Computed values

| Crystal | Symmetry | Case | Theory | Remark | Result |
|---|---|---|---|---|---|
| monoclinic HfO$_{2}$($\bar{1}$11), hydroxylated with 2.3 nm⁻² terminal OH, 2.3 nm⁻² bridging OH and 2.3 nm⁻² H$_{2}$O | - | reaction O-H* + AlMe3 → O-AlMe2* + CH4 (first ligand exchange), 1.31 nm² cell | transition-state theory on r2SCAN+rVV10 | this method missed its lab check on barriers; other bonds change too | log10 of the rate constant in s⁻¹ from the adsorbed state at 100 °C 7.6; log10 of the rate constant in s⁻¹ from the adsorbed state at 200 °C 8.8; log10 of the rate constant in s⁻¹ from the adsorbed state at 300 °C 9.6; log10 of the rate constant in s⁻¹ from the adsorbed state at 400 °C 10.2 |
| wurtzite GaN | P63mc | Cd on Ga's site next to Mg on Ga's site, in its lowest form at each charge | hybrid DFT (HSE06) | not checked against measurements | relaxation volume of the defect with charge 0 11.9 Å3; biaxial strain coefficient of the formation energy, (001) plane, tensile strain positive, charge state q = 0 -263 meV/%; strain sensitivity of the defect formation energy under [100] uniaxial tensile stress, signed minimum over orientations (q = 0) -124 meV/%; dE_f/dε for uniaxial stress ∥ [100] (ε > 0 in tension, q = 0, max. over orientations) -72 meV/% |
| hydroxylated (0001)-oriented α-Al$_{2}$O$_{3}$ slab with 5.1 singly coordinated and 5.1 bridging OH groups per nm² | - | surface Al atom (bonded to 4 O, and to Br of the adsorbate; 1.6 Å below the adsorbate-free surface's top heavy atom) beside reacted HBr (split into Br (on Al) and H (on O)), coverage 0.73 per nm² | HSE06 ΔSCF on r2SCAN+rVV10 geometries | its lab check passed, but had no case like this; other products may be lower | Al 2p3/2 chemical shift referenced to the substrate's own Al 2p3/2 line 0.56 eV |
| SiMe4 adsorbed on Si(100)-(2×1), with one NH2 and one H on each dimer, and every NH2 on the same side of the row | - | coverage 0.85 per nm², intact | r2SCAN+rVV10 | - | d$_{min}$(C_ads···H_surf), nonbonded 2.65 angstrom |
| Re single atom on defective free-standing 1H-MoTe$_{2}$ monolayer with one missing Mo atom | - | at the transition state for passing through | r2SCAN+rVV10 | - | distance from the sheet's mid-plane 1.46 angstrom; atoms-in-molecules (AIM) charge on Re 0.09 e; Hirshfeld moment on Re 0.08 μ_B; total spin moment of the cell 1 μ_B; minimum Re–Mo distance 2.38 angstrom; minimum Re–Te distance 2.49 angstrom |
| amorphous 1:2:1 indium-gallium-zinc oxide | - | In atom (with a share of the trapped electrons; neighbours O at 2.13, 2.19, 2.23, 2.30 and 2.47 Å; nearest metal Zn at 2.66 Å; 2.08 Å from the defect) at an O vacancy (charge 0; the missing O was bonded to 2 In, 1 Ga and 1 Zn; nearest metals Zn at 1.7 Å, In at 2.1 Å, In at 2.1 Å, Ga at 2.5 Å and In at 3.3 Å) | LAK ΔSCF on r2SCAN geometries | not checked against measurements; a learned potential made the glass | core-electron binding energy shift ΔCEBE of In 3d from the In mean in the defect-free film -0.76 eV |
| amorphous GeO$_{2}$ with one added Zn atom | - | charge +2, mean over cells | HSE06 on r2SCAN geometries | not checked against measurements; a learned potential made the glass | barrier to diffuse 10 Å from its lowest-energy site 1.41 eV |
| cobalt disilicide (CoSi$_{2}$) | Fm$\bar{3}$m | cleavage through a sheet of Nb on Co sites in the (111) plane, fluorite-type structure, 2.05 Nb per nm² or 1 per 4 primitive cells of the plane, neutral cell, cut between atomic planes 1.53 Å apart, with Si outermost on both sides | DFT (r2SCAN) | not checked against measurements | change in relaxed work of separation per Nb atom (bulk-to-surface segregation energy, negative if embrittling) -1.28 eV; relative change in relaxed cleavage energy compared with the pristine crystal -12.5 %; energy per unit cross-sectional area to cleave into two relaxed surfaces 2.94 J/m² |
| amorphous In-Ga-Zn oxide (In:Ga:Zn = 3:2:1) | - | O atom (neighbours Ga at 1.87 Å (which has 5 O), In at 2.11 Å (6 O), In at 2.12 Å (6 O)), defect-free, quenched sample 7, 1 eV broadening, energy scale calibrated to ZnO's measured peak | r2SCAN with half a core hole | not checked against measurements; a learned potential made the glass | σ$_{peak}$ (O K-edge absorption, 1st of 2 peaks) 1.20 Mb; O K-edge absorption cross section at the 2nd of 2 peaks 1.28 Mb |
| Ge(100)-p(2×2) (clean, buckled dimers) | - | C atom (bonded to H and 2 C; one of 4 alike) of intact adsorbed benzene, coverage 0.78 per nm² | HSE06 ΔSCF on r2SCAN+rVV10 geometries | not checked against measurements | core-level C 1s binding-energy shift (relative to C bonded to H and 2 C in gaseous C6H6) -1.57 eV |
| Si/Ti-terminated TiSi(210) with one Ti atom 3.1 Å below the surface replaced by I | - | axes b < c < a, I relaxes off the site | BEEF-vdW on rescaled rev-vdW-DF2 geometries | the same calculation in rev-vdW-DF2 missed its lab check on pure metals; metastable, as a structure with a displaced host atom lies lower | E$_{sub}$ (I from HI(g) − ½H$_{2}$(g), Ti to Ti(s)) 5.52 eV; ΔE$_{seg}$ (this site minus the equivalent site at 5.1 Å depth) -1.06 eV |
| the reaction SiH3CH3* → CH3* + SiH3* on Si-terminated MnP-type RhSi(011) (axes b < a < c) precovered with 8.8 Cl per nm² | - | 1.58 nm² cell | rev-vdW-DF2 | not checked against measurements; a pose with a barely broken bond is lower; an adsorbed state may be short-lived | reaction energy for separately adsorbed reactants and products -0.46 eV |
| Ga-Zn-O in the amorphous phase (Ga:Zn at. ratio 1:2) | - | O atom (bonded to 1 Ga and 2 Zn at 1.83 to 1.96 Å), defect-free, quenched sample 4 | LAK on r2SCAN geometries | such values missed their lab check; a learned potential made the glass | ¹⁷O NMR quadrupolar coupling parameter C_Q 4.20 MHz |
| wurtzite GaN alloyed with Zn and Hf at 8.33% and 8.33% of the cation sites, respectively | - | (0001) film at +2% biaxial strain, one quasi-random Ga40Zn4Hf4N48 cell, uniform polarization reversal through the layered hexagonal structure | r2SCAN+rVV10 | not checked against measurements | ferroelectric switching barrier 359.8 meV per formula unit; energy of the switched state relative to the initial state, with the dopant sites unchanged -0.7 meV per formula unit; spontaneous polarisation along c, taken as half the switched charge 119.0 μC/cm2 |
| gaseous NbF4(NHtBu)⁻ | - | doublet, anion of: (tert-butylamido)tetrafluoroniobium | ωB97X-D3(BJ) | - | ZPE correction 3.976 eV |
| bare (111) facet of bixbyite-structured Y$_{2}$O$_{3}$ | - | ligand transfer O* + CF4 → O-CF3* + F*, which hands F to a top Y atom (originally bonded to 5 O), 1.94 nm² cell | HSE06-D3(BJ)//r2SCAN+rVV10 | not checked against measurements; the ligand ends on another atom | reaction energy from the separated reactants to the product -3.23 eV |
| an extra Ga atom in amorphous Pd80Si20 | - | relaxed from the largest voids, mean over sites | DFT (r2SCAN) | this method missed its lab check; a learned potential made the glass; other atoms move most in some hops; single hops understate the barrier to diffusion | lowest single-hop migration barrier 0.80 eV |
| elementary step CH$_{3}$CH(CH$_{3}$)OH* ⟶ CH$_{3}$CH(CH$_{3}$)O* + H* on an Ir(111) surface precovered with hexafluoroacetylacetonate at 1.9 nm⁻² | - | 1.61 nm² cell, hfac: hexafluoroacetylacetonate | RPBE//rev-vdW-DF2 | the clean surface's cell may differ in width | transition-state destabilisation relative to the clean surface, both energies referenced to the gas (positive = less stable) 0.38 eV |
| amorphous InGaZnO$_{4}$ surface with OH at an areal density of 6.9 nm⁻² | - | Ga atom (in C2H6GaO; bonded to O and C, and to 2 O of the surface) of the adsorbed product of the step O-GaEt2* + H2O → O-GaEt(OH)* + C2H6 (earlier: GaEt3 binds at O-H and loses Et as C2H6), coverage 0.86 per nm² | r2SCAN ΔSCF on r2SCAN+rVV10 geometries | not checked against measurements; one small patch, and a learned potential made the glass; the surface is metastable, as it has a lower form; the product may have lower forms | shift in Ga 2p3/2 binding energy from Ga bonded to 3 C in gas-phase GaEt3 -0.75 eV; initial-state part of the Ga 2p3/2 shift (relative to Ga bonded to 3 C in gaseous GaEt3) -0.19 eV; final-state (screening) part of the Ga 2p3/2 shift (relative to Ga bonded to 3 C in gaseous GaEt3) -0.56 eV |
| orthorhombic (Pca2_1) ZrO$_{2}$(001) ferroelectric capacitor with Mo(110) electrodes at zero bias | - | 8 cation planes thick, bcc Mo strained to fit the film, abrupt single-domain model, polarization counted from cubic fluorite, with 1 O removed for each outermost cation at its top interface, polarized toward the top interface | PBEsol on r2SCAN+rVV10 geometries | not checked against measurements | change in the top electron barrier on going from the stoichiometric to the off-stoichiometric interface -0.81 eV |
| (0001) face of beta-Si$_{3}$N$_{4}$ bearing 6.0 NH$_{2}$ and 6.0 NH species per square nanometre | - | N atom (in Cl2H3N2Si; bonded to 2 H and N; accepting an H bond from N, donating an H bond to N) of the adsorbed product of the step N-SiCl3* + N2H4 → N-SiCl2(NHNH2)* + HCl (earlier: SiCl4 binds at N-H and loses Cl as HCl), coverage 0.67 per nm² | PBEsol ΔSCF on r2SCAN+rVV10 geometries | not checked against measurements; the product may have lower forms | N 1s XPS chemical shift referenced to the N atom bonded to N and 2 H in the free N$_{2}$H$_{4}$ molecule -1.55 eV |
| low quartz (silica) | - | Re dopant on a Si site ($\mathrm{Re_{Si}}$), charge +2, spin 1/2, about C2 symmetry, nucleus: O with 1 Si at 1.72 Å and 1 Re at 1.77 Å, 1.77 Å from the atom with the most spin, mean of 2 alike | hybrid DFT (HSE06) | - | isotropic hyperfine parameter a for ¹⁷O -3.31 MHz; axial component of the ¹⁷O hyperfine tensor, (A∥ − A$_{iso}$)/2 -13.7 MHz; ¹⁷O C$_{Q}$ -4.17 MHz; electric field gradient asymmetry parameter 0.27; spin-up minus spin-down electron count in the atom's Voronoi cell 0.066 electrons; PAW-sphere s spin population of the atom 0.001 electrons |
| amorphous 1:4:1 indium-gallium-zinc oxide | - | O atom (bonded to 3 Ga; 3.11 Å from the defect) at interstitial H (charge +1; as a hydroxyl; nearest metals Ga at 2.2 Å, Zn at 2.4 Å, Ga at 2.7 Å, In at 2.8 Å and In at 2.9 Å) | DFT (r2SCAN) | such values missed their lab check; a learned potential made the glass | ¹⁷O NMR quadrupolar coupling parameter C_Q 5.94 MHz; quadrupolar asymmetry parameter η$_{Q}$ 0.23 |
| Ga-Zn-O in the amorphous phase (Ga:Zn at. ratio 1:1) | - | O atom (neighbours Ga at 1.87 Å (which has 4 O), Zn at 1.97 Å (4 O), Zn at 2.05 Å (4 O), Zn at 2.07 Å (4 O)), defect-free, quenched sample 7, 1 eV broadening, energy scale calibrated to ZnO's measured peak | r2SCAN with half a core hole | not checked against measurements; a learned potential made the glass | cross-section at the top of the only O K-edge NEXAFS peak 1.59 Mb |
| antiferrodistortive strontium titanate | - | Ir dopant on a Ti site ($\mathrm{Ir_{Ti}}$), net spin 3 μB at charge +2 and 2 μB at charge +1 | DD-r2SCAN | the carrier changes its orbital on the way; depends on the cell's size; may include a distortion of the host itself; from an extrapolated curve; such barriers missed their lab check, and real ones can be far lower | classical electron capture barrier at charge +2 from the configuration coordinate diagram 0.53 eV |
| O_i near the o-HfO$_{2}$(100)/a-SiO$_{2}$ interface | - | 1.2 Å into the amorphous SiO2 from interface 1, bonded to 2 O at charge +2, bonded to 1 Hf + 1 Si at charge -2 | hybrid DFT (HSE06) | one site in one model | net spin moment, q = -2 0.00 μ_B; minimum bond length at the O atom (O–Si bond), charge state -2 1.603 angstrom; net atomic charge on the O atom from IAO population analysis, charge state -2 -0.85 e |
| bare W(110) slab | - | O atom (in C11H10Co2O5; bonded to C, and to 3 W of the surface) of the adsorbed product of the step CCTBA → CO* + C11H10Co2O5* (CCTBA dissociates at its Co-C bond), coverage 0.88 per nm² | r2SCAN ΔSCF on r2SCAN+rVV10 geometries | not checked against measurements; the product may have lower forms | ΔE$_{B}$(O 1s) + Φ(adsorbate-free surface), relative to gaseous Co2(CO)6(HC≡CtBu), O bonded to C -2.47 eV; initial-state part of the O 1s shift (relative to O bonded to C in gaseous CCTBA, after adding the adsorbate-free surface's work function) 0.74 eV; final-state (screening) part of the O 1s shift (relative to O bonded to C in gaseous CCTBA, after adding the adsorbate-free surface's work function) -3.21 eV |
| the reaction Ru(dmpd)2* → Ru(CH3C(CH)CHC(CH2)CH3)(dmpd)* + H* on Ru(0001) precovered with 0.6 dmpd per nm² | - | 1.59 nm² cell, dmpd: 2,4-dimethylpentadienyl | harmonic transition-state theory on RPBE//rev-vdW-DF2 | may be too fast, as any rise to the separated fragments isn't counted; the reactant is unbound in this method, so this means little | decadic logarithm of the forward rate coefficient in s⁻¹ at 200 °C 11.2; decadic logarithm of the forward rate coefficient in s⁻¹ at 300 °C 11.6; decadic logarithm of the forward rate coefficient in s⁻¹ at 400 °C 11.9 |
| the gas-phase ligand exchange HfF4 + BCl3 → HfClF3 + BCl2F | - | - | transition-state theory with Eckart tunneling on PW6B95-D3(BJ)//ωB97X-D3(BJ) | not checked against measurements; overstated, as the saddle lies below the reactants | log10 of the bimolecular rate constant in cm³/(molecule·s) at 100 °C (high-pressure limit) -12.6; log10 of the bimolecular rate constant in cm³/(molecule·s) at 200 °C (high-pressure limit) -12.8; log10 of the bimolecular rate constant in cm³/(molecule·s) at 300 °C (high-pressure limit) -12.9; log10 of the bimolecular rate constant in cm³/(molecule·s) at 400 °C (high-pressure limit) -13.0 |
| Al1 Ga3 P4 | P$\bar{4}$3m | Ag in an interstitial position ($\mathrm{Ag_{i}}$), an ordered alloy | DFT (r2SCAN) | - | QTAIM charge of the Ag atom with the defect in the +1 charge state 0.11 e; QTAIM charge of the Ag atom with the defect in the -1 charge state 0.08 e |
| Cu interstitial near the SiO$_{2}$/Si$_{3}$N$_{4}$ interface | - | 0.5 Å into the amorphous SiO2 from interface 2, bonded to 2 N + 2 O at charge +2, bonded to 1 N + 1 O + 2 Si at charge -1 | TASK | one site in one model; shallow levels aren't counted; its depth differs with its charge | stable charge state at the VBM of amorphous Si$_{3}$N$_{4}$ 1 e; stable charge state at the CBM of amorphous Si$_{3}$N$_{4}$ -1 e |
| Pca2₁ ZrO$_{2}$ with Ge on 3.12% and Ce on 3.12% of the cation sites | - | stress-free, one quasi-random Zr30GeCeO64 cell, lowest unconstrained path found for polarization reversal in 32 formula units | r2SCAN+rVV10 | not checked against measurements | ferroelectric switching barrier 13.5 meV per formula unit |